Simulation summary

Zn4SeS3 (space group P-43m, cubic), Ge-on-Se substitution, an ordered alloy / HSE06 (remark: this charge state isn't settled) / shortest Ge–S separation, defect charge +4 2.36 Å / off-center displacement of Ge (charge state +4) 1.86 Å / shortest Ge–Zn separation, defect charge +1 2.60 Å / off-center displacement of Ge (charge state +1) 0.00 Å / shortest Ge–Zn separation, defect charge 0 2.43 Å / off-center displacement of Ge (charge state 0) 0.03 Å